Simulation summary

Sn3GeS2Se6 [P3m1, trigonal], [1-100] axis strained uniaxially by -2.4% | rVV10 | V/N: 25 A^3/atom
Ag2ZnSiS2Se2 [Fmm2] | DFT-PBEsol | V/N: 22 A^3/atom
MgCdTe2 [P-4m2] | DFT-PBEsol | V/N: 34 A^3/atom
VMoN2 [Amm2, orthorhombic] | DFT-PBEsol | V/N: 9 A^3/atom